Task: estimate the r²SCAN result for CaIn4La in Imm2, no. 44 (-1% uniaxial strain along [100]).
Answer: lowest zone-center optical phonon frequency (negative if imaginary) 33.81 1/cm

Q: What does MACE-MPA-0 (machine-learned potential) give for OSc6Zn2 in Fm-3m, no. 225?
A: The lowest zone-center optical phonon frequency (negative if imaginary) is -90.71 1/cm.

Task: estimate the rev-vdW-DF2 result for InPdPtSc in F-43m, no. 216 (-3.6% biaxial strain in the (111) plane).
Answer: lowest zone-center optical phonon frequency (negative if imaginary) 78.17 1/cm

Q: What does GGA-PBEsol give for rutile O2Pb (+1% biaxial strain in the (110) plane)?
A: The lowest zone-center optical phonon frequency (negative if imaginary) is 32.07 1/cm.

Task: estimate the PET-OMAD-S (machine-learned potential) result for Al2Ga3InP6 in Cm, no. 8.
Answer: lowest zone-center optical phonon frequency (negative if imaginary) 52.06 1/cm

Task: estimate the HSE06+D3(BJ) result for Pt2S2Se4Ti in P3m1, no. 156.
Answer: lowest zone-center optical phonon frequency (negative if imaginary) 37.64 1/cm

Q: What does PET-OMAD-S (machine-learned potential) give for Ge2Si2TiZr in C2/m, no. 12?
A: The lowest zone-center optical phonon frequency (negative if imaginary) is 108.8 1/cm.

Q: What does GGA-PBEsol give for GeSi3WZr3 in Pm, no. 6?
A: The lowest zone-center optical phonon frequency (negative if imaginary) is 111.8 1/cm.

Q: What does GGA-PBEsol give for AlB2N3 in P6_3mc, no. 186 (at 12 GPa)?
A: The lowest zone-center optical phonon frequency (negative if imaginary) is 112.9 1/cm, the mean phonon thermal conductivity κ_ph at a temperature of 300 K is 151.8 W/(m K), the κ_L (⊥ c, 300 K) is 184.4 W/(m K), the c-axis lattice thermal conductivity at 300 K is 86.39 W/(m K) and the mean κ_lat of the monoisotopic crystal at T = 300 K is 163.7 W/(m K).

Task: estimate the r²SCAN result for Ba3Ti2O7 in Fmm2 (at 5 GPa).
Answer: lowest zone-center optical phonon frequency (negative if imaginary) 76.72 1/cm, mean high-frequency relative permittivity 5.126 and static refractive index n(0) averaged over directions 2.264

Task: estimate the LDA result for AlRh2W in P4/mmm, no. 123.
Answer: lowest zone-center optical phonon frequency (negative if imaginary) 145.4 1/cm

Q: What does r²SCAN give for WP2 in C2/m (+1.5% uniaxial strain along [100])?
A: The lowest zone-center optical phonon frequency (negative if imaginary) is 135.1 1/cm.

Q: What does MACE-MPA-0+D3(BJ) (machine-learned potential) give for O2SSbY in P3m1, no. 156?
A: The lowest zone-center optical phonon frequency (negative if imaginary) is 89.57 1/cm.

Task: estimate the MACE-MPA-0 (machine-learned potential) result for NbMoPtAl5 in Pmm2.
Answer: lowest zone-center optical phonon frequency (negative if imaginary) 81.17 1/cm

Task: estimate the GGA-PBEsol result for NOP in I2_12_12_1, no. 24.
Answer: lowest zone-center optical phonon frequency (negative if imaginary) 214.9 1/cm

Task: estimate the HISS result for InMn in P6/mmm, no. 191.
Answer: lowest zone-center optical phonon frequency (negative if imaginary) 53.45 1/cm